hexavanadium tridecaoxide (C2/m)
functional: rev-vdW-DF2
remark: not checked against measurements; its phonons are doubtful; open d shells are described poorly without a U
harmonic-phonon reaction enthalpy for formation from solid V and O2 gas (298 K, 1 bar): -2.476 eV per atom

Pd2Al (Pnma)
functional: RPBE//rev-vdW-DF2
remark: counts from a falsely ferromagnetic state of an element
ΔfH at T = 298 K within the harmonic approximation: -0.805 eV per atom

V8O (P42/mnm)
functional: optB88-vdW//rev-vdW-DF2
remark: not checked against measurements; open d shells are described poorly without a U
harmonic-phonon reaction enthalpy for formation from solid V and O2 gas (298 K, 1 bar): -0.530 eV per atom

Ru4Al13 (C2/m)
functional: r2SCAN+rVV10//rev-vdW-DF2
ΔfH at T = 298 K within the harmonic approximation: -0.553 eV per atom

molybdenum oxytribromide (P2_1/c)
functional: r2SCAN+rVV10//rev-vdW-DF2
remark: not checked against measurements; open d shells are described poorly without a U
formation enthalpy at 298 K in the harmonic approximation, referenced to solid Mo, O2 gas at 1 bar and Br2 gas at 1 bar: -1.250 eV per atom

tolbachite (copper(II) chloride)
functional: r2SCAN+rVV10//rev-vdW-DF2
remark: not checked against measurements; open d shells are described poorly without a U
harmonic-phonon reaction enthalpy for formation from solid Cu and Cl2 gas (298 K, 1 bar): -0.798 eV per atom

tetragonal Mo2B (I4/mcm)
functional: rev-vdW-DF2
remark: not checked against measurements
ΔfH at T = 298 K within the harmonic approximation: -0.331 eV per atom

D88 pentatitanium trisilicide
functional: optB88-vdW//rev-vdW-DF2
ΔfH at T = 298 K within the harmonic approximation: -0.711 eV per atom

zirconium tetrabromide (P2/c)
functional: rev-vdW-DF2
remark: not checked against measurements; has imaginary modes
harmonic-phonon reaction enthalpy for formation from solid Zr and Br2 gas (298 K, 1 bar): -1.643 eV per atom

palladium triphosphide (Im-3)
functional: optB88-vdW//rev-vdW-DF2
remark: not checked against measurements; counts from a falsely ferromagnetic state of an element
ΔfH at T = 298 K, harmonic, referenced to Pd(s) + black P: -0.249 eV per atom

Ti2P (P-62m)
functional: rev-vdW-DF2
remark: not checked against measurements
ΔfH at T = 298 K, harmonic, referenced to Ti(s) + black P: -1.101 eV per atom

Ir2Al9 intermetallic (P2_1/c)
functional: optB88-vdW//rev-vdW-DF2
ΔfH at T = 298 K within the harmonic approximation: -0.553 eV per atom

beta-palladium(II) chloride
functional: r2SCAN+rVV10//rev-vdW-DF2
remark: not checked against measurements; counts from a falsely ferromagnetic state of an element; has imaginary modes
harmonic-phonon reaction enthalpy for formation from solid Pd and Cl2 gas (298 K, 1 bar): -0.693 eV per atom

PdP2 (C2/c)
functional: optB88-vdW//rev-vdW-DF2
remark: not checked against measurements; counts from a falsely ferromagnetic state of an element
ΔfH at T = 298 K, harmonic, referenced to Pd(s) + black P: -0.432 eV per atom

Ta6Zn7 intermetallic (R-3m)
functional: optB88-vdW//rev-vdW-DF2
remark: not checked against measurements
ΔfH at T = 298 K within the harmonic approximation: -0.071 eV per atom

epsilon-HfH2 (I4/mmm)
functional: r2SCAN+rVV10//rev-vdW-DF2
remark: not checked against measurements
harmonic-phonon reaction enthalpy for formation from solid Hf and H2 gas (298 K, 1 bar): -0.529 eV per atom